When a hydrogen interstitial neighboring a scandium-on-hafnium substitution in m-hafnia (charge +1, spin 1/2, about C1 symmetry, nucleus: Hf with 7 O at 2.05 to 2.21 Å, 2.19 Å from the atom with the most spin) is calculated with HSE06 (remark: the isotropic part lacks core polarization), the isotropic component of the ¹⁷⁷Hf hyperfine tensor is -16.1 MHz and the ¹⁷⁷Hf anisotropic hyperfine parameter b (A∥ = a + 2b) is -0.78 MHz.